First-principles data

According to r²SCAN+U+rVV10, LiCoWCl6 (space group P321) has a formation enthalpy of -1.25 eV atom⁻¹.
At the HSE06 level, RbLuF4 (space group P-6) shows a calculated smallest direct gap of 8.78 eV.